Computed values

evGW0@r²SCAN gives CsRb3Ge2Cl6Br2 (Amm2) a computed band gap of 2.75 eV.